compound & functional & nearest Ta neighbor distance in the transition-state geometry of the most favorable hop [Å] & height above the topmost atom of the clean surface at the saddle point of the lowest-barrier hop [Å] & q_Bader(TS), lowest-barrier hop [e] & unsigned Hirshfeld spin moment of the adatom in the transition state for the easiest hop [μ_B] \\
\hline
single Bi adatom on the Ta(100) surface & r²SCAN+rVV10 & 2.85 & 2.46 & -0.70 & 0.00 \\
adsorbed Na monomer on clean θ-TaN(0001) (Ta-terminated) & rev-vdW-DF2 & 3.17 & 2.83 & 0.77 & 0.00 \\